interstitial H in the near-interface region of the HfO₂/GaAs(110) system, 0.2 Å into the GaAs from interface 2, the lower (110) face of GaAs against HfO2, bonded to 1 O at charge +1, bonded to 2 Hf at charge -1; r2SCAN (remark: one site in one model; shallow levels aren't counted; its depth differs with its charge); equilibrium trap charge state with the Fermi level at E_v of GaAs: 1 e; stable charge state at the CBM of GaAs: -1 e